Calculated properties

DFT-PBEsol predicts that 2D SnS (monolayer, SnS prototype) (under -1% biaxial strain, relaxed from a polar initial structure) (remark: not checked against measurements) has a σ_AC (2D stress along armchair, positive for tension) of -0.45 N/m and a zigzag 2D stress σ_zig (positive = tensile) of -0.61 N/m.
DFT (r2SCAN) gives an SnS-type monolayer of GeSe (at +2% strain along the armchair axis with the other axis held, relaxed from a polar start) (remark: not checked against measurements) a σ_AC (2D stress along armchair, positive for tension) of 0.29 N/m and a zigzag 2D stress σ_zig (positive = tensile) of 0.32 N/m.
DFT (r2SCAN) gives 1L-GeS in the SnS-type phase (+2% zigzag strain, transverse lattice parameter fixed, optimized from a polar starting geometry) (remark: not checked against measurements) a σ_AC (2D stress along armchair, positive for tension) of 0.32 N/m and a zigzag 2D stress σ_zig (positive = tensile) of 0.98 N/m.
r2SCAN+rVV10 gives 1L-SnSe in the SnS-type phase (+4% zigzag strain, transverse lattice parameter fixed, optimized from a polar starting geometry) (remark: not checked against measurements) a σ_AC (2D stress along armchair, positive for tension) of 0.67 N/m and a zigzag 2D stress σ_zig (positive = tensile) of 1.47 N/m.